With r2SCAN, we obtain for orthorhombic yttrium indium oxide (+0.8% (010) biaxial strain) a total energy per atom referenced to zero strain of 1.274 meV/atom and a ⟨σ_∥⟩ (tension positive) of 1.959 GPa. With PBEsol, we obtain for MoNi (Pmma) (remark: without LO-TO splitting) a top zone-centre optical mode of 257 cm⁻¹.